Calculated properties

| Crystal | Symmetry | Case | Functional | Remark | Phonon frequency (below which 50% of the heat is carried) [THz] | Phonon mean free path (below which 50% of the heat is carried) [nm] |
|---|---|---|---|---|---|---|
| beta-Ga2O3 | C2/m | point defect Si_O, 3-coordinated O site (two tetrahedral Ga neighbors), q = 0, off-centre Si, 1e20 cm^-3, T = 300 K, relaxation-time approximation | HSE06 (partly with r²SCAN force constants) + T-matrix and Boltzmann transport | the same calculation in r2SCAN missed its lab check | 2.0 | 84 |